formula  space group  system  method  remark  result
NbWS3Te  P3m1  As atom occupying a S lattice site (site 2 of 3), substitution level 1/12  DFT (PBE)  doubtful  DOS within ~0.4 eV of EF 0.497 states/eV per atom
CuNiSe2  P3m1  neutral Ni vacancy (next to 3 Ni and 3 Se), 36-atom simulation cell  DFT (PBEsol)  -  DOS within ~0.4 eV of EF 0.560 states/eV per atom
ordered Hf0.75Ti0.25N  Pm-3m  C atom occupying a N lattice site (next to 4 Hf and 2 Ti), substitution level 1/16  DFT (PBE)  -  DOS within ~0.4 eV of EF 0.362 states/eV per atom
Fe7Co  Im-3m  -  TPSS  -  DOS within ~0.4 eV of EF 0.757 states/eV per atom; spin polarisation of the electronic states near the Fermi level 21.63 %; largest atomic spin magnetic moment 2.376 μB
MgZn2-type ZrOs2  -  W atom occupying a Zr lattice site, substitution level 1/12  DFT (PBEsol)  -  DOS within ~0.4 eV of EF 0.874 states/eV per atom
gold  -  -  DFT (PBEsol)  -  DOS within ~0.4 eV of EF 0.284 states/eV per atom
HfWN  P31m  C atom occupying a N lattice site (site 1 of 2), 11.1% C-doped  DFT-LDA  -  DOS within ~0.4 eV of EF 0.307 states/eV per atom
Ga3AlN2AsP  Cm  -  DFT (PBEsol)  doubtful  DOS within ~0.4 eV of EF 0.088 states/eV per atom
Ti7CN6  R-3m  O atom occupying a N lattice site (site 2 of 3), 16.7% O-doped  optB86b-vdW  -  DOS within ~0.4 eV of EF 0.419 states/eV per atom
RbAsO3  Pm-3m  -  DFT-LDA  -  DOS within ~0.4 eV of EF 0.327 states/eV per atom; Voigt–Reuss–Hill shear modulus 121.3 GPa; VRH-averaged elastic modulus E 277.9 GPa; elastic stiffness constant C11 266.4 GPa; elastic stiffness constant C12 62.76 GPa; elastic stiffness constant C44 136.3 GPa
HfTi2VSi4  Pmmm  -  DFT (PBEsol)  -  DOS within ~0.4 eV of EF 0.610 states/eV per atom
NbWS3Se  P3m1  neutral S-on-W antisite defect, 24-atom simulation cell  rev-vdW-DF2  -  DOS within ~0.4 eV of EF 0.498 states/eV per atom
ScRh3B  Pm-3m  -  DFT (PBE)  -  DOS within ~0.4 eV of EF 0.533 states/eV per atom
shandite-type Ni3Sn2S2  -  P atom occupying a S lattice site, 12.5% P-doped  DFT (PBE)  doubtful  DOS within ~0.4 eV of EF 0.532 states/eV per atom
WTi3C4  R-3m  neutral native C interstitial, 32-atom simulation cell  r2SCAN meta-GGA  -  DOS within ~0.4 eV of EF 0.267 states/eV per atom
Eu2HgCd  I4/mmm  -  DFT (PBE)  doubtful  DOS within ~0.4 eV of EF 1.886 states/eV per atom; spin polarisation of the electronic states near the Fermi level 67.38 %
SnSi4C3Ge2  Cm  neutral Li interstitial, 30-atom simulation cell  GFN1-xTB (tight binding)  -  DOS within ~0.4 eV of EF 0.156 states/eV per atom
Hf2TiCN2  I4mm  Sn atom occupying a Ti lattice site, substitution level 1/5  DFT (PBEsol)  -  DOS within ~0.4 eV of EF 0.286 states/eV per atom
NbSiC2  R3m  -  AM05  -  DOS within ~0.4 eV of EF 0.408 states/eV per atom
TiSe2  -  Sb substituting for Ti in a sheet, under +3% of biaxial strain in its plane, 8.33% Sb  WC  -  DOS within ~0.4 eV of EF 0.257 states/eV per atom
LaSbTe  P4/nmm  -  DFT-LDA  doubtful  DOS within ~0.4 eV of EF 0.219 states/eV per atom
β-molybdenum diboride  R-3m  neutral N interstitial, 24-atom simulation cell  DFT (PBE)  -  DOS within ~0.4 eV of EF 0.224 states/eV per atom
tetragonal rutile vanadium(IV) oxide  -  -  DFT (PBEsol)  -  DOS within ~0.4 eV of EF 0.555 states/eV per atom; spin polarisation of the electronic states near the Fermi level 78.76 %; largest atomic spin magnetic moment 1.032 μB
LaCoCuSi2  I-4m2  -  DFT (PBEsol)  -  DOS within ~0.4 eV of EF 0.727 states/eV per atom; spin polarisation of the electronic states near the Fermi level -19.13 %; largest atomic spin magnetic moment 0.540 μB
Ti2TaVGe4Si4  C222  -  MS2  -  DOS within ~0.4 eV of EF 0.333 states/eV per atom
TaTi3Si4  Pmmm  neutral O interstitial, 32-atom simulation cell  DFT (PBEsol)  -  DOS within ~0.4 eV of EF 0.568 states/eV per atom
RuCo3GeSi3  R3  Pd atom occupying a Ru lattice site, substitution level 1/4  r2SCAN meta-GGA  doubtful  DOS within ~0.4 eV of EF 0.399 states/eV per atom; spin polarisation of the electronic states near the Fermi level -30.06 %
CuTe  -  P substituting for Te in a sheet, 6.25% P  DFT (PBE)  -  DOS within ~0.4 eV of EF 0.388 states/eV per atom
HfZr2Ti2N5  Cm  C substituting for N (next to 1 Hf, 1 Ti and 4 Zr), 1 in 15  DFT (PBEsol)  -  DOS within ~0.4 eV of EF 0.367 states/eV per atom
iridium  -  neutral lattice vacancy, 27-atom simulation cell  DFT (PBEsol)  doubtful: the average over energy may be far from the value at the Fermi level itself, and can even change the other way  DOS within ~0.4 eV of EF 0.988 states/eV per atom
copper monoxide  P4_2/mmc  neutral N interstitial, 32-atom simulation cell  DFT (PBE)  -  DOS within ~0.4 eV of EF 0.499 states/eV per atom
Ta5NbC3  Cm  -  DFT (PBEsol)  -  DOS within ~0.4 eV of EF 0.404 states/eV per atom